Calculated properties

Within r²SCAN, Ni solute at the Σ19 (116)/[1-10] symmetrical tilt grain boundary of bcc Mo (Γ = 1/0.61 atoms/nm²) (remark: only its sign was checked against measurements) is found to have a Rice-Wang ΔW_sep per solute, no solute migration to a better surface site after cleavage (< 0 embrittling) of 0.08 eV and a change in work of separation per area, solute retained at the site exposed by cleavage of 0.02 J/m^2.
Within RPBE + defect scattering theory, Cl substituting for Hf in an off-center position in hafnium monosilicide (HfSi) [Pnma, #62] (remark: not checked against measurements; only the initial slope, as a whole at.% may add far less; spin-orbit coupling would change it) is found to have a Tr(Δρ0)/(3c) (c → 0) of 82.1 μΩ cm per at.%.
Within r2SCAN+rVV10, the reaction SiH4 → SiH3* + H* on clean (100) surface of Si0.5Ge0.5 with p(2×2) ordering of buckled dimers (A = 1.22 nm² per cell) (remark: this method missed its lab check on barriers; a lower path may exist; one random arrangement of the alloy) is found to have an activation barrier relative to the adsorbed state of 0.40 eV and a ΔETS (vs. separated reactants) of -0.04 eV.
the reaction Zr(GeH3)Cl3(g) → ZrCl3(g) + GeH3(g) was studied in PBE0-D3(BJ)//ωB97X-D3(BJ) (remark: not checked against measurements), where its bond strength (BDE, 0 K) equals 2.32 eV.
Within PBEsol on HSE06 geometries, an interstitial H atom next to Al at the Si position in beta-trisilicon tetranitride (Q = -1, S = 1/2, point group ~Cs) (remark: this charge is never the stable one) is found to have a total spin-up minus spin-down population of the Al atoms of 0.00 electrons, a total spin-up minus spin-down population of the H atoms of 0.75 electrons, a total spin-up minus spin-down population of the N atoms of 0.24 electrons and a total spin-up minus spin-down population of the Si atoms of 0.01 electrons.
Zr on Si's site next to interstitial Na in alpha-quartz SiO2 [P3221] (charge +1, atom: O with 1 Si at 1.62 Å, 1 Zr at 1.98 Å and 1 Na at 2.37 Å, 2.0 Å from the defect) was studied in r²SCAN, where its ground-state Bader charge of O equals -1.49 e and its Δq_Bader(O) relative to the pristine bulk equals 0.14 e.
An O vacancy next to Mg at the Ti position in anatase titanium(IV) oxide (charge 0, atom: Ti with 5 O at 1.77 to 2.01 Å, 2.2 Å from the defect) was studied in PBEsol ΔSCF on r2SCAN geometries (remark: such values missed their lab check, which had only other elements), where its Ti 2p binding energy shift with respect to the pristine bulk equals -0.38 eV.
the elementary step MoO2(NH2)Cl2* + H* → MoO2(NH2)Cl* + HCl* on β-Mo2N(001) with mixed Mo/N termination was studied in harmonic transition-state theory on optB88-vdW//rev-vdW-DF2 (remark: the same calculation in rev-vdW-DF2 missed its lab check on barriers; close to its periodic image, so may depend on the cell's size; only an estimate, as no saddle converged), where its log10 of the forward rate constant in s⁻¹ at 200 °C, per site at unit coverages equals -3.7, its log10 of the forward rate constant in s⁻¹ at 300 °C, per site at unit coverages equals -0.5, its log10 of the forward rate constant in s⁻¹ at 400 °C, per site at unit coverages equals 1.7 and its log10 of the backward rate constant in site⁻¹ s⁻¹ at 300 °C and unit coverages equals 5.9.
Within scalar-relativistic PBE0, the isolated neutral Rb–W diatomic system (lowest electronic state found, relative to the separated-atom limit) (remark: not checked against measurements) is found to have an energy relative to the separated atoms at R = 0.35 Å of 9290.9 eV, an energy relative to the separated atoms at R = 0.4 Å of 6369.8 eV, an energy relative to the separated atoms at R = 0.45 Å of 4495.1 eV, an energy relative to the separated atoms at R = 0.5 Å of 3207.7 eV, an energy relative to the separated atoms at R = 0.6 Å of 1680.2 eV and an energy relative to the separated atoms at R = 0.7 Å of 951.7 eV.
The reaction B-O + NH3 → B-NH2 + H-O of one molecule with one B-O bond in borophosphosilicate glass with three B and two P to 14 Si (modelled as Si28B6P4O75) (at one 1.36 Å bond picked for a low product, with the attacked B bonded to 3 O, and the leaving O to 1 B and 1 Si at an angle of 149° to the bond, at the transition state) was studied in r2SCAN+rVV10 (remark: the glass is a bond-switching model), where its net charge on the attacked B by Bader partitioning equals 2.39 e, its Bader charge on the leaving O atom equals -1.51 e, its Bader charge on the N atom of the molecule equals -1.52 e and its Bader charge on the transferred H atom equals 0.58 e.
Within r2SCAN+rVV10, yttrium- and fluorine-doped tetragonal ZrO2 (space group P42/nmc) with Y on 12.5% of the cation sites and F on 6.25% of the anion sites (zero external stress, random alloy modelled by one Zr28Y4O60F4 SQS) (remark: not checked against measurements; the tetragonal cell is distorted, and is tetragonal only on average) is found to have a Hill average of the bulk modulus, KH of 175 GPa and a Hill-averaged shear modulus of 65 GPa.
Within r2SCAN+rVV10//rev-vdW-DF2, HCl* dissociation to Cl* and H* on the Si-terminated TaSi2(10-12) surface (remark: not checked against measurements) is found to have a ΔE of reaction with adsorbates at infinite separation of -1.68 eV.
Within r2SCAN ΔSCF on r2SCAN+rVV10 geometries, an F atom (bonded to C; one of 6 alike) of intact adsorbed hexafluoroacetylacetone (enol) on hydroxylated monoclinic ZrO2(-111), with 4.5 bridging OH per nm² (coverage 0.75 per nm²) (remark: its lab check passed, but had no case like this; at best metastable, as a reacted form is lower; a bond of the surface opens) is found to have a F 1s core-electron binding energy (CEBE) from the adsorbate-free substrate's vacuum level on a scale anchored to one measured line of 692.82 eV.
Within r2SCAN molecular dynamics, one impact of a neutral 6.8 eV Xe atom on bare Pt(111) surface (θi = 45° from the normal, impact parameters b1 = 1.61 Å and b2 = 0.84 Å (both top-layer Pt), Ts = 0 K, depth = 0 at the topmost host atom, negative above) (remark: one trajectory, not a mean) is found to have a depth of the incident particle at 135.5 fs of -2.08 Å, a depth of the incident particle at 186.9 fs of -2.48 Å, a depth of the incident particle at 236.4 fs of -3.04 Å, a depth of the incident particle at 310.3 fs of -3.93 Å and a depth of the incident particle at 359.8 fs of -4.52 Å.
Mn at the B position in c-boron nitride (most favourable atomic arrangement for each defect charge) was studied in HSE (remark: the spin is unsure; not checked against measurements), where its change in charged-state formation energy at EF = VBM, q = +1, hydrostatic ΔV/V = -1.5% equals 319 meV, its change in charged-state formation energy at EF = VBM, q = +1, hydrostatic ΔV/V = +1.5% equals -310 meV, its formation energy relative to the unstrained crystal at -2% biaxial strain in the (001) plane, most stable orientation, defect charge +1, Fermi energy at the valence band edge equals 696 meV, its formation energy relative to the unstrained crystal at +2% biaxial strain in the (001) plane, most stable orientation, defect charge +1, Fermi energy at the valence band edge equals -502 meV, its ΔE_form (-1% strain, uniaxial stress ∥ [110], q = +1, EF at VBM, most stable orientation) equals 200 meV and its ΔE_form (+1% strain, uniaxial stress ∥ [110], q = +1, EF at VBM, most stable orientation) equals -127 meV.
loss of one H atom from adsorbed CH2CC to the surface, forming CHCC* and H*, on Si-terminated CoSi2(111) was studied in rev-vdW-DF2, where its carbon-hydrogen distance in the activated complex (bond being broken) equals 1.63 Å, its imaginary frequency of the transition state (magnitude, rigid slab) equals 850 cm^-1, its transition-state net Bader charge of the adsorbate equals -1.67 e and its zero-point energy contribution to the forward activation barrier equals -0.17 eV.
Within scalar-relativistic r2SCAN, the isolated neutral Rh–Hf diatomic system (positive sign corresponds to δ+ on Hf, lowest electronic state obtained) is found to have a dipole moment at a separation of 1.4 Å of 0.52 D, a dipole moment at a separation of 1.5 Å of 0.70 D, a dipole moment at a separation of 1.6 Å of 1.10 D, a dipole moment at a separation of 1.8 Å of 1.86 D and a dipole moment at a separation of 2 Å of 2.31 D.
Within r2SCAN ΔSCF on HSE06 geometries, an O atom (bonded to 2 Si at 1.59 to 1.74 Å with an angle of 125°; 3.4 Å from the defect's centre; 1.4 Å into the amorphous SiO2 from the interface) at an O vacancy with added F (charge -1; 3.8 Å into the amorphous SiO2 from the interface) in a stack of SiO2-capped Si0.75Ge0.25(001) pseudomorphically strained to silicon (remark: atoms' shifts narrowly missed their lab check; one small model of the interface; the alloy is an ordered stand-in) is found to have a XPS binding-energy shift of O 1s from the same atom's defect-free value of -1.22 eV.
Pd on Cu's site at the top of the slip by 1/2[1-10] on (110) in Cu [Fm-3m] was studied in r²SCAN (remark: not checked against measurements), where its E_seg at the site nearest the fault plane, negative for binding equals 0.078 eV and its segregation energy at the lowest-energy site near the fault (negative = bound) equals 0.008 eV.
Within DD-PBE0 on HSE06 geometries, Fe on Ga's site next to a vacancy of N in wurtzite GaN [P63mc] (charge +1, spin 5/2, about Cs symmetry, nucleus: Ga with 4 N at 1.94 to 1.95 Å, 3.2 Å from the atom with the most spin) (remark: the isotropic part lacks core polarization) is found to have a ⁶⁹Ga isotropic hyperfine coupling of 13.5 MHz and a Ga-69 dipolar hyperfine constant A_dip (A∥ = A_iso + 2A_dip) of 1.34 MHz.
Within r2SCAN+rVV10, the band of the antisymmetric C-H stretch of CH2 bonded to C and S (mixed with the antisymmetric C-H stretch of CH3 bonded to C; one mode per cell) at the reacting site after the step EtSH → SEt* + H* (EtSH dissociates at a bond to H) on bare Co(0001) surface (in-plane cell area of 0.8 nm²) (remark: such values missed their lab check in r2SCAN+rVV10; the product may have lower forms) is found to have a harmonic frequency ω of 3111 cm^-1, a Morse-corrected vibrational frequency of 2979 cm^-1 and a harmonic frequency with H replaced by D of 2309 cm^-1.
Within HSE06 ΔSCF on r2SCAN+rVV10 geometries, a surface Hf atom (bonded to 6 O, and to F of the adsorbate; 1.1 Å below the adsorbate-free surface's top heavy atom; one of 2 alike) beside intact adsorbed MoF6 on bare monoclinic HfO2(-111) (coverage 0.76 per nm²) (remark: its lab check passed, but had no case like this; at best metastable, as a reacted form is lower; less sure for a transition metal in a compound) is found to have a Hf 4f7/2 CLS relative to the substrate component of 0.29 eV.
Within r²SCAN, N at the O position next to a Ga-on-Zn antisite defect in indium gallium zinc oxide (InGaZnO4) [P2/m, #10] (Ga/Zn row ordering, q = 0, O site with 2 Ga neighbors at 1.89–1.90 Å and 2 Zn neighbors at 1.99–2.34 Å) (remark: such values missed their lab check) is found to have an average initial-state O 1s core-level shift (CLS, binding-energy scale) from pristine bulk for 2 atoms in the shell 2.2 Å from the defect center, lower in value of the shell's 2 environments of -0.17 eV, an initial-state O 1s core-level binding energy shift relative to the pristine crystal for an atom 2.2 Å from the defect center (higher value of 2 inequivalent site types at that distance) of 0.06 eV, an initial-state O 1s core-level binding energy shift relative to the pristine crystal for an atom 3.0 Å from the defect center of 0.06 eV, an O 1s binding-energy shift from the defect-free crystal in the initial-state approximation (average of 2 atoms 3.4 Å from the defect center) of 0.08 eV, an O 1s binding-energy shift from the defect-free crystal in the initial-state approximation (average of 2 atoms 3.5 Å from the defect center) of 0.07 eV and an O 1s binding-energy shift from the defect-free crystal in the initial-state approximation (average of 2 atoms 3.9 Å from the defect center) of 0.09 eV.
Within RPBE on r2SCAN geometries, the silicon recoil atom in elemental silicon (Si) [Fd-3m, #227] (PKA coordinated by 4 Si, 144-atom supercell, 0 K, recoil direction [1 0.28 0.54], 26° from the direction to a bonded neighbor, impact parameter 1.0 Å with the Si atom 2.1 Å ahead, single trajectory, PKA energy 20.6 eV) (remark: not checked against measurements) is found to have a trajectory maximum of E_pot − E_pot(perfect crystal) of 16.00 eV.
Within LAK on r2SCAN geometries, an O atom (bonded to 2 In and 2 Zn; 3.36 Å from the defect) at an O vacancy holding one H (charge -1; as H on metal; the missing O was bonded to 1 Ga and 2 Zn; nearest metals Ga at 1.8 Å, Zn at 2.0 Å, Zn at 2.6 Å, Zn at 3.2 Å and Zn at 3.7 Å) in amorphous mixed oxide of indium, gallium and zinc in the atomic proportions 1:1:2 (remark: such values missed their lab check; a learned potential made the glass; it may ionize in a larger cell; metals trap two of the electrons, and in HSE06 such forms are almost never as stable as charge +1; includes a lasting rearrangement of the glass) is found to have a NQCC C_Q for ¹⁷O of 2.39 MHz.
epsilon1-tricopper germanide [Pmmn, #59] ((111) top surface, in-plane current perpendicular to [10-1], single crystal, fully diffuse surfaces, setting with a < b) was studied in r2SCAN + a Boltzmann size-effect model (remark: not checked against measurements; its bulk resistivity comes from a calculation that missed its lab check), where its film resistivity ρ at t = 5 nm, T = 295 K equals 16.0 μΩ-cm, its film resistivity ρ at t = 10 nm, T = 295 K equals 11.9 μΩ-cm and its film resistivity ρ at t = 20 nm, T = 295 K equals 9.69 μΩ-cm.
the transition state of the gas-phase reaction Ru(dmbd)(CO)2 + SiH3NHSiH3 → RuH(N(SiH3)2)(dmbd)(CO)2 (singlet path; second reactant: a molecular model of an imide bridge; surface modeled: silicon nitride; dmbd: 2,3-dimethylbutadiene) was studied in ωB97X-D3(BJ), where its length of the H-N bond being cleaved equals 1.57 Å, its Mayer bond order of the breaking H–N bond equals 0.20, its length of the developing ruthenium–hydrogen bond equals 1.60 Å, its Mayer bond order of the developing ruthenium–hydrogen bond equals 0.64, its length of the developing ruthenium–nitrogen bond equals 2.18 Å and its Mayer bond order of the developing ruthenium–nitrogen bond equals 0.47.
Within RPBE on rescaled r2SCAN geometries, vacancy-trapped hydrogen in hafnium metal (Hf) [P6_3/mmc, #194] (remark: not checked against measurements) is found to have a common logarithm of the vacancy content per matrix atom that puts half of the H in H–vacancy complexes at 100 °C of -6.7, a common logarithm of the vacancy content per matrix atom that puts half of the H in H–vacancy complexes at 400 °C of -3.8 and a common logarithm of the vacancy content per matrix atom that puts half of the H in H–vacancy complexes at 800 °C of -2.5.
the dissociation of adsorbed IrCl into adsorbed Ir and Cl on Ir(111) with 5.8 preadsorbed I atoms per nm² (in-plane cell area 1.03 nm²) was studied in RPBE//rev-vdW-DF2 (remark: this method puts whole depositions too far uphill), where its ΔE of reaction with adsorbates at infinite separation equals -0.08 eV.
Within ωB97X-D3(BJ), gaseous Mo(SiH3)2(CO)5 is found to have a dipole moment μ of 1.60 D.
A freestanding (111) thin film (t = 0.66 nm) of elemental rhodium (Rh) [Fm-3m, #225] (3 atomic layers thick, [10-1] transport direction, T = 300 K) was studied in PBEsol + non-self-consistent spin-orbit coupling on rescaled r2SCAN geometries (remark: not checked against measurements), where its ballistic conductance per unit width at E − EF = -0.2 eV equals 18.9 G₀/nm, its ballistic conductance per unit width at E − EF = -0.1 eV equals 18.7 G₀/nm, its ballistic conductance per unit width at E − EF = +0.1 eV equals 16.9 G₀/nm and its ballistic conductance per unit width at E − EF = +0.2 eV equals 16.8 G₀/nm.
Within r2SCAN+rVV10, an F atom (bonded to N; one of 3 alike) of intact adsorbed NF3 on Al2O3(0001) (α phase, clean surface) (surface concentration Γ = 0.73 nm⁻²) (remark: at best metastable, as a reacted form is lower) is found to have a d_F-N of 1.36 Å and a perpendicular height above the outermost heavy atom of the adsorbate-free substrate of 2.9 Å.